Simulation summary

formula; space group; system; theory; remark; result
BaMnGa2Ge; P4/mmm; (100)-plane biaxial strain: +2.4%, cell clamped out of plane; MACE-MPA-0 (machine-learned potential); -; min. optical phonon freq. at Γ (imag. as negative) 45.86 cm⁻¹
In2BNSb2; Cm; -; r²SCAN; -; mean density of states in a window of roughly ±0.2 eV centred on EF 0.159 states/eV per atom
CuHg2GaSe2S2; P1; -; HISS; -; calculated energy band gap 1.25 eV
CuGe2Sb3; Imm2; -; GGA-PBEsol; "metallic, and in good metals electrons carry most of the heat; the lattice part leaves out scattering by electrons, so may be too high"; "min. optical phonon freq. at Γ (imag. as negative) 48.94 cm⁻¹; mean κ_lat (T = 300 K) 13.58 W/m-K; mean κ_lat of the monoisotopic crystal at T = 300 K 13.89 W/m-K"